We ran r2SCAN meta-GGA on orthorhombic LuAl$_7$Ta$_{16}$O$_{48}$ in Fmmm, orthorhombic and found that its calculated density is 8.50 g/cm³ and its cohesive energy is 7.15 eV per atom.